crystal	symmetry	system	theory	QB(Pd, TS) from Bader charge analysis [e]	transition-state palladium magnetic moment [μB]	transition-state relaxation volume [Å³]	d_min(Pd-C) at the TS [Å]
HfC	Fm-3m	Pd migration by the vacancy mechanism, on Hf's site, paired with a vacancy of Hf	DFT-r2SCAN	0.21	0	0.9	2.31